Simulation summary

cubic wolfram (W) (#229), Cl at a vacancy trap site, exposed to Cl$_{2}$ gas at 1 bar, equilibrium vacancy population, compound formation suppressed; RPBE on rescaled r2SCAN geometries (remark: not checked against measurements); log₁₀ c$_{eq}$ (dissolved Cl atoms per host atom, T = 100 °C): -65.3; log₁₀ c$_{eq}$ (dissolved Cl atoms per host atom, T = 400 °C): -37.7; log₁₀ c$_{eq}$ (dissolved Cl atoms per host atom, T = 800 °C): -24.9